Relaxed structures from a DFT study of the reaction Mo(C6H6)2* → Mo(cyclo[CCHCHCHCHCH])(C6H6)* + H* on Si-terminated tetragonal MoSi2(112) precovered with 4.8 I per nm²

They can include metastable forms and reference structures, such as a clean host or a free molecule. Learned potentials proposed many of the starting structures, and made any amorphous part.

A slab (I8Mo32Si80), relaxed in rev-vdW-DF2 with the first 64 atoms held:
120
Lattice="12.8556 0 0 -0.0108 12.8556 0 0 0 27.5" pbc="T T F"
Si 0.033 0.033 6
Si 6.461 0.033 6
Si 3.244 3.247 6
Si 9.672 3.247 6
Si 0.028 6.461 6
Si 6.456 6.461 6
Si 3.239 9.675 6
Si 9.667 9.675 6
Si 4.03 0.817 6.673
Si 10.458 0.817 6.673
Si 0.814 4.031 6.673
Si 7.242 4.031 6.673
Si 4.025 7.245 6.673
Si 10.453 7.245 6.673
Si 0.808 10.459 6.673
Si 7.236 10.459 6.673
Mo 1.63 1.631 7.321
Mo 8.058 1.631 7.321
Mo 4.841 4.845 7.321
Mo 11.269 4.845 7.321
Mo 1.624 8.059 7.321
Mo 8.052 8.059 7.321
Mo 4.836 11.273 7.321
Mo 11.263 11.273 7.321
Si 5.657 2.445 7.968
Si 12.085 2.445 7.968
Si 2.44 5.659 7.968
Si 8.868 5.659 7.968
Si 5.652 8.873 7.968
Si 12.079 8.873 7.968
Si 2.435 12.087 7.968
Si 8.863 12.087 7.968
Si 0.015 0.015 8.641
Si 6.443 0.015 8.641
Si 3.226 3.229 8.641
Si 9.654 3.229 8.641
Si 0.01 6.443 8.641
Si 6.438 6.443 8.641
Si 3.221 9.657 8.641
Si 9.649 9.657 8.641
Mo 4.042 0.829 9.289
Mo 10.47 0.829 9.289
Mo 0.826 4.043 9.289
Mo 7.253 4.043 9.289
Mo 4.037 7.257 9.289
Mo 10.465 7.257 9.289
Mo 0.82 10.471 9.289
Mo 7.248 10.471 9.289
Si 1.642 1.643 9.937
Si 8.069 1.643 9.937
Si 4.853 4.857 9.937
Si 11.281 4.857 9.937
Si 1.636 8.071 9.937
Si 8.064 8.071 9.937
Si 4.847 11.285 9.937
Si 11.275 11.285 9.937
Si 5.639 2.427 10.609
Si 12.066 2.427 10.609
Si 2.422 5.641 10.609
Si 8.85 5.641 10.609
Si 5.633 8.855 10.609
Si 12.061 8.855 10.609
Si 2.417 12.069 10.609
Si 8.845 12.069 10.609
Mo 0.02 0.021 11.232
Mo 6.461 0.01 11.248
Mo 9.663 3.228 11.245
Mo 3.224 3.224 11.266
Mo 6.441 6.449 11.251
Mo 0.004 6.468 11.253
Mo 3.226 9.662 11.27
Mo 9.666 9.673 11.272
Si 10.422 0.866 11.849
Si 4.031 0.822 11.866
Si 0.811 4.027 11.874
Si 7.234 4.008 11.854
Si 4.018 7.228 11.859
Si 10.467 7.215 11.863
Si 7.258 10.447 11.851
Si 0.776 10.508 11.851
Si 1.595 1.622 12.632
Si 1.648 8.039 12.74
Si 8.038 8.033 12.719
Si 11.297 11.184 12.666
Si 4.809 11.295 12.682
Si 8.089 1.648 12.758
Si 4.853 4.821 12.786
Si 11.265 4.849 12.774
Mo 5.641 2.406 13.126
Mo 2.419 5.626 13.131
Mo 8.822 5.61 13.11
Mo 12.075 2.428 13.155
Mo 5.618 8.805 13.17
Mo 8.801 12.04 13.218
Mo 2.412 12.075 13.159
Mo 12.04 8.808 13.262
Si 6.403 0.083 13.812
Si 6.491 6.402 13.847
Si 0.03 6.457 13.834
Si 9.592 9.664 13.829
Si 3.212 3.248 13.866
Si 9.743 3.242 13.882
Si 3.369 9.631 13.871
Si 11.031 0.28 14.096
Si 1.13 10.206 14.248
Si 6.9 10.577 14.294
Si 0.496 0.329 14.443
Si 7.347 3.838 14.449
Si 3.947 0.848 14.486
Si 0.609 4.151 14.495
Si 4.127 6.979 14.468
Si 10.066 7.333 14.45
I 9.338 12.764 16.067
I 12.567 9.48 16.172
I 4.505 0.517 16.924
I 7.227 3.838 16.945
I 9.79 7.251 16.949
I 0.565 0.582 16.951
I 0.552 4.551 16.974
I 4.132 7.193 16.961
